DFT results

DFT-r2SCAN gives a Hf_Al[0] center in AlHf4Ge7 (C2) (pure-element reservoirs, 48-atom supercell) a defect formation enthalpy ΔH_f of 1.4 eV.

r2SCAN+D3(BJ) gives a neutral Cd vacancy (site 2 of 2) in Cd2HgSe3 (R3) (24-atom cell, from the pure elements) a defect formation enthalpy ΔH_f of 3.6 eV.

SCAN gives a V_Bi[0] center (site 1 of 2) in Bi2RuNaO6 (R3) (pure-element reservoirs, 30-atom supercell) (remark: doubtful: it includes the strain energy of another functional's geometry) a defect formation enthalpy ΔH_f of 4.2 eV.

r2SCAN+SOC predicts that a Ta_Ti[0] center in Ti2Ta3C5 (R-3m) (pure-element reservoirs, 40-atom supercell) (remark: doubtful: it includes the strain energy of another functional's geometry) has a defect formation enthalpy ΔH_f of 0.4 eV.